Computed values

The (010) face of TiNb2Mo3 (No. 38) (9.1 Å thick) was studied in r²SCAN+D3(BJ), where its N(E) within ~0.2 eV of E_F equals 0.970 states/eV per atom.

The (11-20) surface of SrYZn2Ga2 (P-3m1) (4.4 Å film) was studied in HISS, where its theoretical E_g equals 0.00 eV.

The (11-20) surface of BaIrGaO6 (P312) (7.8 Å film) was studied in DFT-r2SCAN, where its electron affinity equals 5.82 eV.

LiAs (No. 14) was studied in DFT-r2SCAN, where its theoretical E_g equals 0.72 eV.

An ultrathin sheet of FeCoPBr (No. 25) (number of layers: 2) was studied in rev-vdW-DF2, where its mean nearest-neighbour distance equals 2.207 Å, its distance between the outermost atomic planes equals 7.868 Å and its mean interlayer spacing ⟨d⟩ equals 5.195 Å.

Hf2NiGeSi (No. 12) was studied in DFT-HSE06 (remark: doubtful: it includes the strain energy of another functional's geometry), where its ΔE_f equals -0.86 eV/atom.

Within DFT-PBEsol, YCuS2 (P3m1) is found to have a B_0 of 85 GPa.

Pd5Pt7Al4 (Amm2) was studied in DFT-PBEsol, where its V/N equals 14.4 A^3/atom.

The Hg_Cd defect (site 4 of 7) in Cd7S6Se (No. 1) (substitution level 1/14) was studied in LAK (remark: doubtful: it includes the strain energy of another functional's geometry), where its substitutional energy equals 1.78 eV.

The H_i^{0} defect in Nb8Pd (No. 139) (in the palladium-rich limit, using a cell of 27 atoms) was studied in r²SCAN+rVV10, where its energy of formation equals -0.37 eV.

Within DFT-r2SCAN, the V_B^{0} defect in SrCo3B2 (No. 191) (calculated in a cell of 36 atoms) is found to have a mean radial shift ⟨Δr⟩ of the defect's first neighbours (negative if inward) of 0.071 Å and a displacement d_max of the most displaced host atom of 0.088 Å.

Sc3URe8 (No. 156) was studied in MACE-MPA-0 (machine-learned potential), where its ΔE_f equals -0.21 eV/atom.

Within r²SCAN+rVV10, CaCo2B2N (I4/mmm) is found to have a N(E) within ~0.2 eV of E_F of 0.474 states/eV per atom, a DOS spin polarization near E_F of -67.82 % and a max. atomic spin moment m_s of 0.638 μ_B.

Within PET-OMat-S (machine-learned potential), K2CdGeSe3S (Cm) is found to have a V/N of 28.4 A^3/atom.

Within DFT-PBEsol, a neutral Pd vacancy (12-fold site) in Pd5SnSe (P4/mmm) (28-atom cell) is found to have a N(E) within ~0.4 eV of E_F of 0.585 states/eV per atom.

Within HISS, the (110) face of AuAgIn (No. 107) (11.2 Å thick) (remark: doubtful: it includes the strain energy of another functional's geometry) is found to have a surface energy of 0.58 J m⁻².